First-principles data

Calculations on HfAl₂CaO₆ (space group #121) with DFT (r2SCAN) yield a directionally averaged hole effective mass (harmonic mean) of 1.028 m0.
With r²SCAN+rVV10, we obtain for InGa3S4 (space group P3m1) (+2% biaxial strain in the (0001) plane, other dimensions held) a directionally averaged hole effective mass (harmonic mean) of 0.448 m0, an E(ε) − E(0) of 7.582 meV per atom and a mean in-plane stress σ∥ (positive = tensile) of 2.713 GPa.
Calculations on InZnScO₄ (space group #160) with LDA+U yield a directionally averaged hole effective mass (harmonic mean) of 0.731 m0.
Calculations on Al₇InN₈ (space group #156) (+2% biaxial (101̄0) strain at constant perpendicular cell length) with DFT (PBEsol) yield a directionally averaged hole effective mass (harmonic mean) of 0.757 m0 and a mean in-plane stress σ∥ (positive = tensile) of 8.405 GPa.
Calculations on Zn₂Mg₂S₃Se (space group #38) ((100) plane strained biaxially by -1%) with DFT (PBE) yield a directionally averaged hole effective mass (harmonic mean) of 0.478 m0, an E(ε) − E(0) of 1.667 meV per atom and a mean in-plane stress σ∥ (positive = tensile) of -1.111 GPa.
With DFT (r2SCAN), we obtain for TiSiO₄ (space group #65) a directionally averaged hole effective mass (harmonic mean) of 1.760 m0, a GH of 161.1 GPa and a Hill Young's modulus EH of 402.8 GPa.
With DFT (r2SCAN), we obtain for Ga₇InP₅As₃ (space group #8) a directionally averaged hole effective mass (harmonic mean) of 0.180 m0.
With r²SCAN+rVV10, we obtain for Sn₃ZnO₄ (space group #99) (P = 4.5 GPa) a directionally averaged hole effective mass (harmonic mean) of 1.000 m0.
With DFT (PBEsol), we obtain for ScLuY₂O₆ (space group #187) a directionally averaged hole effective mass (harmonic mean) of 1.035 m0, a GH of 68.11 GPa, a Hill Young's modulus EH of 178.3 GPa, an elastic modulus C11 of 259.8 GPa and an elastic modulus C12 of 140.8 GPa.
Calculations on Al₂Ga₃InN₆ (space group #8) ((001) plane strained biaxially by -0.5%) with DFT (PBE) yield a directionally averaged hole effective mass (harmonic mean) of 0.597 m0, an E(ε) − E(0) of 0.639 meV per atom and a mean in-plane stress σ∥ (positive = tensile) of -1.594 GPa.
Calculations on a two-dimensional crystal of SnTe with GLLB-SC (remark: doubtful) yield a directionally averaged hole effective mass (harmonic mean) of 0.051 m0.
With DFT (r2SCAN), we obtain for Li₃SbO₄ (space group #139) a directionally averaged hole effective mass (harmonic mean) of 1.276 m0.